Computed values

DFT (r2SCAN) predicts that Ir4CuAl5 (space group P4/mmm, No. 123) has a mean Bader basin volume (Ir) of 23.2 Å³, a mean Bader basin volume (Cu) of 16.9 Å³ and a mean Bader basin volume (Al) of 4.7 Å³.
DFT (r2SCAN) predicts that Nb12RhPt3 (space group Pmmm) has an elastic constant (C11) of 391 GPa, an elastic constant (C12) of 127 GPa, an elastic constant (C13) of 127 GPa, an elastic constant (C22) of 392 GPa, an elastic constant (C23) of 128 GPa and an elastic constant (C33) of 391 GPa.
DFT (r2SCAN) predicts that BaScMgSn2 (space group I-4m2) has a field gradient Vzz (Sn) of -20.2 ×10²¹ V/m² and a field gradient's asymmetry (Sn) of 0.84.
DFT (r2SCAN) gives Sr2Zn15In2 (space group R-3m) an interband ε2 (0.5 eV) of 117, an interband ε2 (0.75 eV) of 75, an interband ε2 (1 eV) of 63, an interband ε2 (1.25 eV) of 54, an interband ε2 (1.5 eV) of 49 and an interband ε2 (2 eV) of 38.